Ag, slab cut parallel to the (11-20) plane, ~7 Å thick, outermost Ag replaced by Au
functional: DFT (PBE)
remark: doubtful
work function: 4.9 eV

ScNbS2Se2 (space group C2/m), sheet, 1 layer
functional: PBE+D3(BJ)
work function: 5.7 eV